α-WB (I41/amd), averaged over orientations, single crystal with fully diffuse surfaces / PBEsol + a Boltzmann size-effect model (remark: not checked against measurements; its bulk resistivity comes from a calculation that missed its lab check) / line resistivity at 295 K (5 nm CD, aspect ratio 1): 36.7 μΩ cm / line resistivity at 295 K (10 nm CD, aspect ratio 1): 25.8 μΩ cm / line resistivity at 295 K (20 nm CD, aspect ratio 1): 20.4 μΩ cm / line resistivity at 295 K (50 nm CD, aspect ratio 1): 17.3 μΩ cm